First-principles data

Within SCAN+rVV10, tetragonal FeNiAl₂ in P4/mmm, #123 is found to have a D(E) averaged from about 0.2 eV below to about 0.2 eV above EF of 0.442 states/eV per atom and an average Fermi velocity of 4.026 10⁵ m/s.
TaSi in Cmmm was studied in r²SCAN+rVV10, where its D(E) averaged from about 0.2 eV below to about 0.2 eV above EF equals 0.386 states/eV per atom and its average Fermi velocity equals 8.822 10⁵ m/s.
tetragonal V₃Fe₄ in I4/mmm, #139 (under biaxial strain of +2% in the (001) plane, other dimensions fixed) was studied in PBEsol (remark: doubtful), where its D(E) averaged from about 0.2 eV below to about 0.2 eV above EF equals 0.594 states/eV per atom, its spin polarization near the Fermi level equals 0.39 %, its maximum local spin moment equals 2.119 μ_B, its E_strain equals 13.21 meV atom⁻¹ and its mean in-plane stress (negative in compression) equals 8.725 GPa.
hexagonal ordered La₃In₀.₅Ga₀.₅ in P6̄m2, #187 (pressurized to 1 GPa) was studied in BLYP, where its D(E) averaged from about 0.2 eV below to about 0.2 eV above EF equals 1.244 states/eV per atom.